Calculated properties

bare Cu(111) slab, RuO4 adsorbed, 0.88 nm² cell by r²SCAN+rVV10 -> shortest distance from the molecule's Ru to the surface's Cu 2.66 Å